First-principles data

optB86b-vdW on r2SCAN geometries predicts that vanadium interstitial migration in NbC in Fm-3m (remark: not checked against measurements) has a migration barrier in all three dimensions of 0.98 eV and a highest saddle-point energy along the V diffusion path relative to bulk V of 7.30 eV.
DFT (PBEsol) gives diffusion of the pair of substitutional B and a vacancy on Si sites along the coincidence interface of Si-terminated NiSi2(111) with Ti-terminated TiN(111) (near-coincidence 7:12 cell, rotated through 10.9°, TiN layer under -2.8% and -2.8% in-plane strain) (remark: the same calculation in r2SCAN missed its lab check; an idealized interface; a path might leave an antisite behind) an activation energy for migration along [-101] of 1.73 eV, an activation energy for migration along [1-21] of 1.73 eV, a minimum migration barrier over directions, relative to the bulk value of 0.31 eV and a migration barrier in the easiest direction minus the bulk's, plus the segregation energy of -0.45 eV.
RPBE on r2SCAN geometries gives cadmium diffusion via vacancies in ZrN in Fm-3m (substituting for Zr, as a complex with a vacant Zr site) (remark: not checked against measurements; activation energies built on it missed their lab check) a migration barrier in all three dimensions of 3.73 eV and an energy of the highest solute–vacancy exchange transition state above the lowest-energy solute–vacancy pair of 0.99 eV.
DFT (PBEsol) predicts that vacancy-assisted diffusion of substitutional manganese on nickel sites in Ni (path: the lowest for long-range travel) has a barrier height for migration of 1.18 eV.
DFT (r2SCAN) gives W migration by the vacancy mechanism in TaN in P-62m (on Ta's site, paired with a vacancy of Ta) (remark: not checked against measurements; a lower path may be missing; activation energies built on it missed their lab check) a migration energy in the (001) plane of 4.41 eV, an upper bound on the migration barrier for three-dimensional diffusion of 5.79 eV and an energy of the highest solute–vacancy exchange transition state above the lowest-energy solute–vacancy pair of 4.37 eV.
DFT (r2SCAN) gives beryllium diffusion via vacancies in IrO$_2$ in P4$_2$/mnm (substituting for Ir, as a complex with a vacant Ir site) (remark: not checked against measurements; a structure wasn't relaxed in its final electronic state; a lower path may be missing; activation energies built on it missed their lab check) an E$_m$ along [1-10] of 3.74 eV, an upper bound on the migration barrier for three-dimensional diffusion of 4.19 eV and an energy of the highest solute–vacancy exchange transition state above the lowest-energy solute–vacancy pair of 3.74 eV.
DFT (r2SCAN) gives in-plane diffusion of the N interstitial within the (113) twin boundary in C54 TiSi$_2$ (with a the shortest axis and c the longest) (remark: not checked against measurements) an activation energy for migration along [1-10] of 2.05 eV, a migration energy barrier for the in-plane direction perpendicular to [1-10] of 2.06 eV, a minimum migration barrier over directions, relative to the bulk value of 1.12 eV and a migration barrier in the easiest direction minus the bulk's, plus the segregation energy of -0.72 eV.
DFT (PBEsol) gives diffusion of the pair of substitutional Ag and a vacancy on Al sites along the Σ3 (112)[1-10] symmetric tilt grain boundary in L12 Al3Sc (remark: not checked against measurements) an activation energy for migration along [1-10] of 1.03 eV, an activation energy for migration along [11-1] of 0.99 eV, a minimum migration barrier over directions, relative to the bulk value of -0.15 eV and a migration barrier in the easiest direction minus the bulk's, plus the segregation energy of -0.30 eV.